First-principles data

Task: estimate the DD-PBE0 on HSE06 geometries result for Cd on Al's site in wurtzite AlN (space group P63mc) (charge 0, spin 1/2, about C3v symmetry, nucleus: N with 3 Al at 1.83 to 1.87 Å and 1 Cd at 2.12 Å, 3.49 Å from the atom with the most spin, mean of 3 alike).
Answer: isotropic ¹⁴N hfcc 1.26 MHz, dipolar hyperfine coupling T of ¹⁴N (A∥ = A_iso + 2T) 3.14 MHz, ¹⁴N nuclear quadrupole coupling constant 1.22 MHz and Voronoi spin population of the atom 0.059 electrons

Q: What does DD-PBE0 on HSE06 geometries give for the Si_Ga–Ca_Ga center in GaN (charge +1, spin 1/2, about C1 symmetry, nucleus: N with 3 Ga at 1.96 to 1.98 Å and 1 Ca at 2.26 Å, with the most spin)?
A: The isotropic ¹⁴N hfcc is 25.3 MHz, the dipolar hyperfine coupling T of ¹⁴N (A∥ = A_iso + 2T) is 34.2 MHz, the ¹⁴N nuclear quadrupole coupling constant is 3.64 MHz and the Voronoi spin population of the atom is 0.722 electrons.

Task: estimate the DD-PBE0 on HSE06 geometries result for the V_B–S_N center in cubic BN (space group No. 216) (charge +1, spin 1/2, about Cs symmetry, nucleus: N with 3 B at 1.53 to 1.55 Å, with the most spin, mean of 2 alike) (remark: may be spin-contaminated).
Answer: isotropic ¹⁴N hfcc 45.0 MHz, dipolar hyperfine coupling T of ¹⁴N (A∥ = A_iso + 2T) 32.6 MHz, ¹⁴N nuclear quadrupole coupling constant 2.73 MHz and Voronoi spin population of the atom 0.595 electrons